| formula | case | method | remark | total cross section for ionization by electron impact at 12 eV [Å²] | total cross section for ionization by electron impact at 15 eV [Å²] | total cross section for ionization by electron impact at 20 eV [Å²] | total cross section for ionization by electron impact at 30 eV [Å²] | total cross section for ionization by electron impact at 50 eV [Å²] | total cross section for ionization by electron impact at 70 eV [Å²] |
|---|---|---|---|---|---|---|---|---|---|
| gaseous BMe2Cl | name: chlorodimethylborane | binary-encounter-Bethe (BEB) theory on G0W0 levels//ωB97X-D3(BJ) | not checked against measurements | 0.111 | 1.17 | 4.03 | 7.99 | 11.1 | 11.6 |
| gaseous TiCl3(OMe) | name: trichloro(methoxo)titanium | binary-encounter-Bethe (BEB) theory on G0W0 levels//ωB97X-D3(BJ) | not checked against measurements | 0.152 | 2.36 | 6.59 | 12.4 | 17.1 | 18.1 |
| gaseous LaCl3(NMe3) | name: trichloro(trimethylamine)lanthanum | binary-encounter-Bethe (BEB) theory on Hartree-Fock orbitals with an ωB97M-V threshold | not checked against measurements | 0.331 | 3.27 | 8.60 | 16.0 | 22.5 | 23.8 |
| gaseous WOCl4(py) | name: tetrachlorooxo(pyridine)tungsten | binary-encounter-Bethe (BEB) theory on Hartree-Fock orbitals with an ωB97M-V threshold | not checked against measurements | 0.323 | 2.75 | 8.69 | 17.7 | 25.7 | 27.6 |
| gaseous SiF3(hfac) | name: trifluoro(hexafluoroacetylacetonato)silane | binary-encounter-Bethe (BEB) theory on G0W0 levels//ωB97X-D3(BJ) | not checked against measurements | 0.0551 | 0.488 | 2.96 | 9.77 | 17.7 | 21.0 |